{"compound": "amorphous oxide with a metal composition of In:Ga:Zn = 1:1:2", "system": "In atom (neighbours O at 2.11, 2.12, 2.13, 2.15 and 2.19 Å; nearest metal Zn at 2.89 Å; 3.03 Å from the defect) at an O vacancy holding two H (charge +1; as two H on metals; the missing O was bonded to 1 Ga and 2 Zn; nearest metals Ga at 1.9 Å, Zn at 2.0 Å, Zn at 2.2 Å, Zn at 3.2 Å and Ga at 3.3 Å)", "method": "r²SCAN", "remark": "a learned potential made the glass; the structure isn't a minimum in HSE06; this form is never the stable one in HSE06", "net s spin on the atom (in its PAW sphere) [electrons]": -0.001, "net p spin on the atom (in its PAW sphere) [electrons]": -0.002, "net d spin on the atom (in its PAW sphere) [electrons]": 0.000}
{"compound": "amorphous InGaZnO4 generated with a cooling rate of 270 K/ps", "system": "O atom (bonded to 1 In, 1 Ga and 1 Zn; to 1 In, 1 Ga and 2 Zn without the defect; 1.70 Å from the defect) at interstitial H (charge +1; as a hydroxyl; nearest metals Zn at 2.3 Å, In at 2.6 Å, Ga at 2.6 Å, Zn at 2.7 Å and In at 3.0 Å)", "method": "r²SCAN", "remark": "such values missed their lab check; a learned potential made the glass", "quadrupole coupling C_Q of ¹⁷O [MHz]": 3.89, "field-gradient asymmetry η": 0.29}
{"compound": "isolated neutral Mn–Tc atom pair", "system": "ΔE = E_pair − ΣE_atom, lowest electronic state identified", "method": "scalar-relativistic ωB97M-V", "remark": "not checked against measurements", "interaction energy (1.2 Å apart) [eV]": 32.88, "interaction energy (1.3 Å apart) [eV]": 18.13, "interaction energy (1.4 Å apart) [eV]": 9.715, "interaction energy (1.5 Å apart) [eV]": 5.196, "interaction energy (1.6 Å apart) [eV]": 2.996, "interaction energy (1.8 Å apart) [eV]": 1.506}
{"compound": "amorphous gallium zinc oxide with an atomic Ga:Zn ratio of 2:1", "system": "Ga atom (bonded to 5 O; 2.71 Å from the defect) at interstitial H (charge +1; as a hydroxyl; nearest metals Ga at 2.4 Å, Zn at 2.5 Å, Ga at 2.7 Å, Ga at 2.8 Å and Zn at 2.8 Å)", "method": "HSE06 on r2SCAN geometries", "remark": "such values missed their lab check; a learned potential made the glass", "quadrupole coupling C_Q of ⁷¹Ga [MHz]": -16.4}